Within DFT (LDA), TiCl2 (Fmm2) (+0.5% biaxial strain in the (010) plane) (remark: doubtful) is found to have a hole effective mass mh* harmonically averaged over directions of 1.237 m_e.
Within TASK, trigonal Ba₃OS₂ (P3̄m1) (P3m1-type order, 17% pairs of dissimilar atoms) is found to have a hole effective mass mh* harmonically averaged over directions of 0.770 m_e.